DFT results

RPBE predicts that a single W adatom on the Mo_0.75In_0.25 top layer of Mo(110) (remark: the same calculation in r2SCAN+rVV10 missed its lab check on metal adatoms; the added element's arrangement is assumed) has an adsorption energy relative to the free atom (negative = bound) of -5.781 eV.
DFT (PBEsol) gives Rh_1 on Cu(100) (remark: the same calculation in r2SCAN+rVV10 missed its lab check on metal adatoms) an adsorption energy relative to the free atom (negative = bound) of -4.863 eV.
RPBE gives an adsorbed Rh monomer on the half-monolayer (2×1) phase of O on W(110) (O in threefold hollow sites) (remark: the same calculation in r2SCAN+rVV10 missed its lab check on metal adatoms; the adatom is metastable, as it's lower once it enters or rearranges the surface) an adsorption energy relative to the free atom (negative = bound) of -4.475 eV.
RPBE predicts that a single Cu adatom on the Ru_0.75Ni_0.25 top layer of Ru(0001) (remark: the same calculation in r2SCAN+rVV10 missed its lab check on metal adatoms; the added element's arrangement is assumed) has an adsorption energy relative to the free atom (negative = bound) of -2.695 eV.
r2SCAN+rVV10 gives a single Cu adatom on the Co_0.75Al_0.25 top layer of Co(0001) (remark: this method missed its lab check on metal adatoms; the added element's arrangement is assumed) an adsorption energy relative to the free atom (negative = bound) of -3.356 eV.